Calculated properties

Compound  Space group  Method  Remark  CBM effective mass [m0]
monoclinic AgZn₂AlS₃O  Cm, monoclinic  r2SCAN  -  0.23
triclinic Zn₃CdAl₂P₂N₈  P1, triclinic  HISS  -  0.38
monoclinic Sn₂PbS₂I₂  C2/m, monoclinic  HISS  doubtful  0.36
InGaAl2SbAs3  Cm  PBEsol  doubtful: the gap is so narrow that the bands may be inverted  0.04
tetragonal Na₂AlGaS₄ (sodium aluminum gallium sulfide)  I4̄, tetragonal  MS-PBEl  -  0.35
orthorhombic Li₃Nb₃FeOs₂Sn₃  Imm2, orthorhombic  mBEEF  doubtful  0.39
cubic InPO₄  F4̄3m, cubic  PBEsol  -  0.50
stannite Ag2CdGeSe4  I-42m  HSE06  -  0.10
orthorhombic Sn₂GeSi₇  Imm2, orthorhombic  TASK  -  0.29
tetragonal KMgTlF₄ (potassium magnesium thallium fluoride)  I4mm, tetragonal  PBEsol  -  0.59
rhombohedral CsBrF₂  R3̄m, rhombohedral  OFR2  -  1.28
triclinic Cs₂Au₂HfSe₃S  P1, triclinic  r2SCAN  -  0.29
orthorhombic Na₂H₄O₂BrI  Pmm2, orthorhombic  PBEsol  -  0.35
tetragonal CsMg₄P₂As  P4/mmm, tetragonal  r2SCAN  -  0.36
monoclinic Rb₂AuCuSe₂ (rubidium gold copper selenide)  C2/m, monoclinic  PBEsol  -  0.32
CsScSe2  R3m  N12  -  0.66
CsAg2RhF6  R-3  PBEsol  -  0.54
RbLiGeF6  P312  PBEsol+D3(BJ)  -  0.77
cubic Cs₂RbIrH₆ (cesium rubidium iridium hydride)  Fm3̄m, cubic  r2SCAN+D3(BJ)-ATM  -  0.75
cubic NaSrAs (sodium strontium arsenide)  F4̄3m, cubic  TM  -  0.19
monoclinic AgHgPSe₄  Pc, monoclinic  r2SCAN  -  0.16
monoclinic InGaSc₄N₆ (indium gallium scandium nitride)  Cm, monoclinic  r2SCAN  doubtful  0.35
rhombohedral AgZnSH  R3̄m, rhombohedral  r2SCAN+D3(BJ)-ATM+SOC  doubtful  0.62
tetragonal HfZr₂SiO₈  I4̄2m, tetragonal  PBEsol  -  1.42
tetragonal Al₄PAs₂Sb  P4̄2m, tetragonal  r2SCAN  -  0.22
tetragonal LiZnNO₄  I4̄, tetragonal  r2SCAN+rVV10  -  0.56
trigonal ZrGe₂O₆  P3̄1m, trigonal  PBEsol  doubtful  0.82
trigonal Ca₂ZnTe₃ (calcium zinc telluride)  P3̄m1, trigonal  r2SCAN+D4  -  0.37
Sr4Y3Sc5O16  Pm  PBEsol  -  0.82
orthorhombic BaSr₃O₈ (barium strontium oxide)  Immm, orthorhombic  r2SCAN  -  0.61
TlPF6  R-3  PBEsol  -  0.72
monoclinic Cd₅MgS₄TeSe  Pm, monoclinic  r2SCAN+D3(BJ)-ATM  -  0.15